Calculated properties

| crystal | space group | method | formation energy [eV per atom] |
|---|---|---|---|
| TiAl$_{2}$ | No. 59 | GGA-PBEsol | -0.20 |
| ordered GaGeTe$_{0.25}$S$_{0.75}$ | No. 6 | r2SCAN+D3(BJ) | -0.45 |